DFT results

- Co₆SiGe₂ (#189), Al(Ge), 1 out of 6: r²SCAN energy of substitution -0.70 eV
- CuHg₂GaS₄ (#82), In(Hg) (site 1 of 2), 1 out of 8: vdW-DF2 (remark: doubtful: it includes the strain energy of another functional's geometry) energy of substitution -1.04 eV
- Ti8O15 (P-1), F substituting for O (site 14 of 15), 1 in 30: MS0 (remark: doubtful: it includes the strain energy of another functional's geometry) energy of substitution 0.30 eV
- Li₃AlGa₂O₆ (#12), Ni(Li) (site 2 of 2), 1 out of 12: HSE06 (remark: doubtful: it includes the strain energy of another functional's geometry) energy of substitution 3.47 eV
- Ti₄Ga₂CN (#164), Pb(Ti) (next to 3 C), 1 out of 16: HSE06 (remark: doubtful: it includes the strain energy of another functional's geometry) energy of substitution 5.81 eV
- Sr₅O₄ (#87), Ca(Sr) (5-fold site), 1 out of 20: HSE06 (remark: doubtful: it includes the strain energy of another functional's geometry) energy of substitution -0.21 eV
- Pb₃S₂Te (#15), Ag(Pb) (site 1 of 2), 1 out of 18: BEEF-vdW (remark: doubtful) energy of substitution 1.16 eV
- stannite Cu₂CdSiTe₄, Se(Te), 1 out of 16: PBEsol energy of substitution -0.35 eV
- Zr₄N (#221), O(N), 1 out of 8: SevenNet-0 (machine-learned potential) energy of substitution -1.16 eV
- Ti3Pd5 (P4/mmm), Pb substituting for Ti (next to 10 Pd and 4 Ti), 1 in 12: optB88-vdW (remark: doubtful: it includes the strain energy of another functional's geometry) energy of substitution 1.62 eV
- TaPd₇ (#12), Au(Pd) (next to 8 Pd and 4 Ta), 1 out of 28: PET-MAD-S 1.6 (machine-learned potential) energy of substitution 0.57 eV
- HfTaAg (#129), Mo(Ta), 1 out of 8: r²SCAN energy of substitution -0.26 eV
- MgLa₂HfO₆ (#14), S(O) (site 1 of 3), 1 out of 24: optB86b-vdW (remark: doubtful: it includes the strain energy of another functional's geometry) energy of substitution 4.12 eV
- Ag₅Cu₃ (#123), Li(Ag) (site 2 of 3), 1 out of 20: r²SCAN energy of substitution -0.39 eV
- Ca₅Ga₂Al (#69), In(Ga), 1 out of 8: PET-MAD-S 1.6 (machine-learned potential) energy of substitution 0.11 eV
- NiCl₂ (nickel dichloride) (#186), S(Cl) (site 2 of 2), 1 out of 16: r²SCAN+rVV10 energy of substitution 2.07 eV